DFT results

Sn<sub>2</sub>GeSiO<sub>8</sub> (No. 47), +1.6% uniaxial strain parallel to [100] / DFT-PBE / conduction-band effective mass 0.19 mₑ